DFT results

CuBiLa₂Se₅ (space group Cmc2₁, orthorhombic); r2SCAN+rVV10; ΔH_f: -1.45 eV/atom
Au₃Pd (space group Pmmn, orthorhombic); r²SCAN; ω_p: 6.54 eV; v_F,rms: 9.86 ×10⁵ m/s; ρ·λ: 11.6 ×10⁻¹⁶ Ω m²; lowest plasma frequency ω_p: 6.32 eV; plasma frequency along the direction where it is highest: 6.81 eV; product of resistivity and electron mean free path along the most favourable axis: 11.0 ×10⁻¹⁶ Ω m²
C₂H₂₀CuLi₂N₆O₂₂P₆ (space group P1̄, triclinic); r2SCAN+rVV10; atomic volume: 9.7 Å3/atom
Mg2Pd5SnSi2 (space group P4/mbm); r²SCAN; electric field gradient (EFG) V_zz at silicon nuclei: -1.91 ×10²¹ V/m²; EFG asymmetry parameter η at the Si site: 0.00
AlAgCaF₆ (space group P3̄1c, trigonal); r²SCAN; modulus of rigidity (G): 16.0 GPa; modulus of elasticity: 43.3 GPa; Poisson coefficient: 0.36; theoretical density: 3.84 g/cm3; hydrostatic bulk modulus: 38.3 GPa; universal anisotropy index A^U: 1.7
Sr2IrAl3 (space group P63/mmc); r²SCAN; ΔH_f: -0.51 eV/atom
Ga₅CuCo₆ (space group Immm, orthorhombic); r²SCAN; 3d-projected local density of states at the Fermi level per eV per cobalt atom: 0.57; 3d-projected local density of states at the Fermi level per eV per copper atom: 0.27; 4s-projected local density of states at the Fermi level per eV per gallium atom: 0.008; 4p-projected local density of states at the Fermi level per eV per gallium atom: 0.087
W₂NbTaB₄ (space group Pmm2, orthorhombic); r²SCAN; Fermi-level density of states g(E_F) in the presence of SOC: 0.35 per eV per atom; E_coh with spin-orbit coupling: 7.36 eV/atom